DFT results

| compound | system | functional | length of the newly formed Si–O bond in the product [Å] | length of the newly formed O–H bond in the product [Å] |
|---|---|---|---|---|
| bare α-quartz SiO2(0001), closed by siloxane bridges | etch step (*O)4Si + H2O(g) → (*O)3Si(OH) + *OH (H2O breaking the Si-O back bond), computational cell spanning 1.44 nm² in the surface plane | r2SCAN+rVV10 | 1.68 | 0.97 |